{"compound": "trigonal Cd₃SeTe₂", "space_group": "P3m1, No. 156", "method": "vdW-DF-cx", "formation energy [eV/atom]": -0.37}
{"compound": "monoclinic VMoGe₄", "space_group": "C2/m, No. 12", "method": "DFT-r2SCAN", "formation energy [eV/atom]": -0.09}
{"compound": "trigonal Hf₂ZrCN₂", "space_group": "P3m1, No. 156", "method": "r²SCAN+SOC", "formation energy [eV/atom]": -1.68}
{"compound": "Na3AlAsP", "space_group": "C2/m", "method": "PET-OMAD-S+D3(BJ) (machine-learned potential)", "remark": "doubtful: it relaxed to a cell whose proportions differ from the given one's by over 8%", "formation energy [eV/atom]": -0.50}
{"compound": "LaPd2Cd", "space_group": "R-3m", "method": "SCAN+rVV10", "formation energy [eV/atom]": -0.72}
{"compound": "monoclinic InGa₄N₄Sb", "space_group": "Cm, No. 8", "method": "PET-OMAD-S (machine-learned potential)", "formation energy [eV/atom]": -0.19}
{"compound": "tetragonal AgGaSn₂", "space_group": "P4/mmm, No. 123", "method": "r²SCAN+D3(BJ)", "formation energy [eV/atom]": 0.16}
{"compound": "Mg2In", "space_group": "P-62m", "method": "PET-MAD-S 1.6 (machine-learned potential)", "remark": "doubtful: it relaxed to a cell whose proportions differ from the given one's by over 8%", "formation energy [eV/atom]": -0.14}
{"compound": "hexagonal ordered Na₀.₅Li₀.₅O", "space_group": "P6̄m2, No. 187", "method": "SevenNet-l3i5 (machine-learned potential)", "formation energy [eV/atom]": -1.04}
{"compound": "tetragonal ordered Cd₀.₂Zn₀.₈S₀.₂Se₀.₈", "space_group": "I4̄m2, No. 119", "method": "DFT-PBEsol", "formation energy [eV/atom]": -0.67}
{"compound": "orthorhombic Ga₂BSb₃", "space_group": "Imm2, No. 44", "method": "DFT-r2SCAN", "formation energy [eV/atom]": 0.04}
{"compound": "stannite Ag₂ZnSiSe₄", "method": "DFT-r2SCAN", "formation energy [eV/atom]": -0.44}
{"compound": "orthorhombic LaPdZn₂Al", "space_group": "Imm2, No. 44", "method": "AM05", "remark": "doubtful: it includes the strain energy of another functional's geometry", "formation energy [eV/atom]": -0.49}
{"compound": "orthorhombic Sc₃InO₄Cl₂Br₂", "space_group": "Fmm2, No. 42", "method": "SCAN+rVV10", "remark": "doubtful: it includes the strain energy of another functional's geometry", "formation energy [eV/atom]": -2.85}
{"compound": "LaPtAl4Ge2", "space_group": "R-3m", "method": "DFT-PBEsol", "formation energy [eV/atom]": -0.69}
{"compound": "rhombohedral ZnMnO₃", "space_group": "R3̄, No. 148", "method": "GAM", "formation energy [eV/atom]": -1.28}
{"compound": "monoclinic Ca₂AuIn₃", "space_group": "Cm, No. 8", "method": "BEEF-vdW", "remark": "doubtful: it includes the strain energy of another functional's geometry", "formation energy [eV/atom]": -0.47}
{"compound": "rhombohedral ordered AlP₀.₆As₀.₄", "space_group": "R3m, No. 160", "method": "DFT (LDA)", "remark": "doubtful: it includes the strain energy of another functional's geometry", "formation energy [eV/atom]": -0.54}
{"compound": "orthorhombic ordered Sc₀.₂₅In₀.₅Al₀.₂₅N", "space_group": "Cmmm, No. 65", "method": "MACE-MPA-0 (machine-learned potential)", "formation energy [eV/atom]": -0.55}
{"compound": "monoclinic Sn₃PbF₄Br₄", "space_group": "Cm, No. 8", "method": "rVV10", "formation energy [eV/atom]": -1.77}
{"compound": "A15 V₃Pb", "space_group": "Pm3̄n, No. 223", "method": "DFT-PBEsol", "formation energy [eV/atom]": 0.20}
{"compound": "Y3RhAl3Ge2", "space_group": "P-62m", "method": "DFT-r2SCAN", "formation energy [eV/atom]": -0.97}
{"compound": "monoclinic HfSnTe₄", "space_group": "C2/m, No. 12", "method": "BEEF-vdW", "formation energy [eV/atom]": -0.42}
{"compound": "hexagonal SrCu₂Al₉", "space_group": "P6/mmm, No. 191", "method": "PET-OMat-S (machine-learned potential)", "formation energy [eV/atom]": -0.12}
{"compound": "orthorhombic La₂B₃C", "space_group": "Imm2, No. 44", "method": "DFT-PBEsol", "formation energy [eV/atom]": -0.25}
{"compound": "rhombohedral CuZr₂N", "space_group": "R3̄m, No. 166", "method": "DFT-PBEsol", "formation energy [eV/atom]": -0.95}
{"compound": "orthorhombic ordered Cd₀.₂₅Hg₀.₅Zn₀.₂₅S", "space_group": "Amm2, No. 38", "method": "DFT-HSE06", "formation energy [eV/atom]": -0.51}
{"compound": "monoclinic BaSrBiSbO₆", "space_group": "Cm, No. 8", "method": "DFT-r2SCAN", "formation energy [eV/atom]": -2.22}
{"compound": "trigonal Na₂RhO₂F", "space_group": "P3̄m1, No. 164", "method": "DFT-r2SCAN", "formation energy [eV/atom]": -1.88}
{"compound": "trigonal CdMg₂O₃", "space_group": "P3m1, No. 156", "method": "RPA@r²SCAN", "formation energy [eV/atom]": -2.30}
{"compound": "monoclinic ordered La₂GaSi₀.₅Ge₂.₅", "space_group": "C2, No. 5", "method": "vdW-DF2", "remark": "doubtful: it includes the strain energy of another functional's geometry", "formation energy [eV/atom]": -0.47}
{"compound": "CdAt3", "space_group": "C2", "method": "PBEsol+SOC", "remark": "doubtful: it includes the strain energy of another functional's geometry", "formation energy [eV/atom]": -0.20}